First-principles data

| Compound | Symmetry | Case | Theory | Remark | Isotropic component of the aluminum-27 hyperfine interaction [MHz] | ²⁷Al anisotropic hyperfine constant b (A∥ = a + 2b) [MHz] |
|---|---|---|---|---|---|---|
| wurtzite AlN | P63mc | B on Al's site next to a vacancy of Al, charge -1, spin 1, about C1 symmetry, nucleus: Al with 4 N at 1.87 to 1.93 Å, 4.72 Å from the atom with the most spin | DD-PBE0 on HSE06 geometries | the isotropic part lacks core polarization | -13.5 | 0.49 |
| theta-alumina | - | Al-site Mg (Mg_Al), charge +1, spin 1, on the Al site with 6 O at a mean 1.93 Å, about Cs symmetry, nucleus: Al with 6 O at 1.87 to 1.97 Å, 1.97 Å from the atom with the most spin, mean of 2 alike | HSE06 hybrid DFT | the isotropic part lacks core polarization | -7.67 | 0.57 |